Within PBEsol, Co2NiCu2 (space group P3m1) (-1.5% uniaxial strain along [0001]) is found to have an atomic volume of 10.7 Å³ per atom. Within AM05, rhombohedral Co1 Ir1 (space group R3̄m) (uniaxial [112̄0] strain of -0.8%) (remark: not the ground state) is found to have an electronic density of states near the Fermi level (within about 0.2 eV) of 1.378 states/eV per atom, an average Fermi velocity of 3.984 10⁵ m/s, a DOS spin polarization near E_F of -4.53 %, a largest atomic spin magnetic moment of 1.286 Bohr magnetons, an energy relative to the unstrained structure of 1.289 meV atom⁻¹ and a uniaxial normal stress (compression negative) of -4.141 GPa. monoclinic Ga5 In1 P6 (space group Cm) was studied in MACE-MPA-0+D3(BJ) (machine-learned potential), where its lowest ω_opt(Γ) (< 0 if imaginary) equals 56.56 cm^-1. Within PBE0+D3(BJ), monoclinic ordered ZnIn₀.₅Al₁.₅O₄ (space group Cm) is found to have a calculated min. direct gap of 4.579 eV.